At the r2SCAN meta-GGA level, trigonal Au1 In1 Ni1 Sn1 in P3m1 ((11-20) in-plane biaxial strain of +1.5%, no out-of-plane cell relaxation) shows a near-Fermi-level density of states (DOS, window half-width ≈ 0.2 eV) of 0.512 states/eV per atom, a Fermi velocity averaged over the Fermi surface of 7.560 10⁵ m/s, an unscreened plasma energy averaged over polarisation directions of 6.863 eV, a mean ρ_0 × λ over crystal directions of 9.363 10⁻¹⁶ Ω m² and an average in-plane stress (tensile positive) of 3.287 GPa.